MnTi2SnO6 in R3 by CHGNet 0.3.0 (machine-learned potential) (remark: without LO-TO splitting) => highest optical phonon frequency at Γ 683 cm^-1
Zr2AgNi in P4/mmm by EAM (force field) (remark: doubtful: it relaxed to a cell whose proportions differ from the given one's by over 8%) => polycrystalline shear modulus in the Voigt-Reuss-Hill approximation 40.47 GPa, Young's modulus (Voigt–Reuss–Hill average) 108.9 GPa, C11 160.8 GPa, C12 84.36 GPa, C13 107.0 GPa, C33 140.1 GPa
PbBe₃O₄ in P6̄2c, #190 by GGA-PBEsol (remark: doubtful; without LO-TO splitting) => highest optical phonon frequency at Γ 930 cm^-1
Ba7CaSn8O24 in Pm-3m by rigid-ion Morse (force field) (remark: without LO-TO splitting) => highest optical phonon frequency at Γ 835 cm^-1
BaTiO3 in Amm2, +0.75% uniaxial strain along [001] by GW (G₀W₀@PBEsol) => calculated Eg 3.87 eV; vs expt.: unstrained BaTiO3 (P4mm): band gap 3.4 eV (bulk)
ordered Cd₀.₅Zn₀.₅Se₀.₅Te₀.₅ in R3m, #160 by GGA-PBEsol => heat of formation -0.49 eV/atom
ordered WReS₁.₅Se₂.₅ in P3m1, #156 by HSE06 hybrid DFT => calculated Eg 0.00 eV
HfTi₄C₂N₃ in R3m, #160 by PET-OMat-S (machine-learned potential) => B0 253 GPa